Simulation summary

Q: What does r²SCAN give for GaAs (F-43m) with Sb on 6.25% of the As sites (1.4×10²¹ cm⁻³) (periodic array of neutral dopants, at the undoped r2SCAN lattice) (remark: not checked against measurements)?
A: The theoretical lattice-strain contribution to the doping-induced band gap change is -0.127 eV.